r²SCAN gives a La3InO6(010) slab in Cmc21, orthorhombic (terminated by 2 O over O and In) a γ_surf of 1.3 J/m^2.

r²SCAN predicts that a ScPdZn(010) slab in Cmcm, orthorhombic (terminated by a half-occupied layer of Zn over Pd) has a γ_surf of 1.5 J/m^2.

r2SCAN+U predicts that the (001) face of fenaksite (KNaFeSi4O10) (terminated by O over O and NaFe) has a γ_surf of 0.7 J/m^2.

r²SCAN predicts that a Ti4TaC4(110) slab in I4/m, tetragonal (terminated by a half-occupied layer of Ta over TiC) has a γ_surf of 3.1 J/m^2.